According to PBE0-D3(BJ) on r2SCAN+rVV10 geometries, the reaction Si-Si + H2 → Si-H + H-Si of one molecule with one Si-Si bond in hydrogenated amorphous silicon carbide (a-SiC:H, 42 at.% H, Si₄₀C₄₄H₆₀ cell) (at one 2.49 Å bond picked for a low product, with the attacked Si bonded to 3 C and 1 Si, and the leaving Si to 1 H, 2 C and 1 Si at angles of 96°, 107° and 119° to the bond) (remark: the same calculation in r2SCAN+rVV10 missed its lab check on reaction energies; the glass is a bond-switching model) has a reaction energy ΔE referenced to the isolated molecule and the bare glass, negative if favorable of -0.82 eV.

At the optB88-vdW//r2SCAN+rVV10 level, the reaction [C4H12NSi]* + Mo(NMe2)4 → NMe2* + [C4H12NSi]Mo(NMe2)3* (Mo(NMe2)4 = tetrakis(dimethylamido)molybdenum) at a full inhibitor layer of bis(dimethylamino)dimethylsilane (bound by SiMe2(NMe2)2 → SiC4H12N* + C2H6N*; 1.1 per nm²) on clean TiN(100) (1.78 nm² cell) (remark: not checked against measurements; its electronic state is in doubt) shows an energy change of reaction from isolated reactants to adsorbed products of 0.79 eV.

At the optB88-vdW//rev-vdW-DF2 level, the elementary step WHO₂Cl* + H* → WO₂Cl* + H₂* on W(110) (remark: this method puts whole depositions too far uphill) shows a reaction energy with each species adsorbed separately of 0.55 eV.

At the rev-vdW-DF2 level, the surface reaction HCOOH(ads) → HCO(ads) + OH(ads) on CO-covered Ru(0001) (9.8 CO per nm²) (1.02 nm² cell) (remark: not checked against measurements) shows a reaction energy with each species adsorbed separately of 0.00 eV.